Computed values

Compound	Case	Functional	Remark	A_iso(¹⁷O) [MHz]	¹⁷O hyperfine tensor eigenvalue closest to zero [MHz]	¹⁷O HFC tensor principal value of intermediate magnitude [MHz]	¹⁷O hyperfine tensor eigenvalue of greatest magnitude [MHz]
InGaZnO4 (amorphous, low density, 4.75 g/cm³)	O atom (neighbours Ga at 1.85 Å (which has 4 O), Zn at 1.89 Å (3 O), In at 2.27 Å (4 O); 3.57 Å from the defect) at an O vacancy holding one H (charge 0; as H on metal; the missing O was bonded to 2 In and 1 Ga; nearest metals Ga at 1.7 Å, In at 2.7 Å, Zn at 3.3 Å, Ga at 3.3 Å and In at 3.4 Å)	LAK on r2SCAN geometries	not checked against measurements; a learned potential made the glass	-71.4	-60.8	-61.7	-91.6